DFT results

Sr2GaSi3 (space group Pmm2, #25) / r2SCAN / E_form -0.5 eV atom⁻¹
Ta5GaSi2 (space group I4/mcm, #140) / r2SCAN / real part ε1 of the complex permittivity for 633 nm light 3.0 / Im(ε) at 633 nm 21